Simulation summary

According to r2SCAN, the (312) surface of Co5Ge (Cmme) has a surface energy of 1.9 J/m².
According to r2SCAN+rVV10, Sc5Sb4Te (Immm) has a magnetization M of 0.0 μB/atom.
At the r2SCAN+U level, CdNiPt3O8 (R-3m) shows a maximum magnetic moment on an individual atom of 1.70 Bohr magnetons, a magnetization of 0.00 T and a ferromagnetic stabilization energy relative to the lowest competing magnetic order of -9 meV per magnetic atom.
At the r2SCAN+rVV10 level, TbYSb2 (P4/mmm) (remark: 4f moments left out) shows a magnetization M of 0.0 μB/atom.
According to r2SCAN+U, scaled to measurement, Ca3Zn2Ta2SiO12 (I41/acd) has a Mn²⁺ luminescence energy from r2SCAN+U of 2.00 eV.
At the r2SCAN+D4 level, LaSbTe (P4/nmm) shows a magnetization M of 0.0 μB/atom.
According to r2SCAN, CuBe3AlO5 (P3m1) has a bulk modulus B of 210 GPa.
At the r2SCAN+rVV10 level, the (111) face of K2PbSnBr2Cl4 (P1) shows a surface energy of 0.2 J/m².
According to r2SCAN, Cu3In3SnBi2 (P3m1) has a volume of 23 Å³/atom.
According to r2SCAN, Ti5V7Ge8C8 (P-3m1) has a magnetization M of 0.0 μB/atom.
According to r2SCAN, BaGa4O7 (P63/m) has a volume of 13 Å³/atom.
According to r2SCAN+rVV10, γ-indium monoselenide has a magnetization M of 0.0 μB/atom.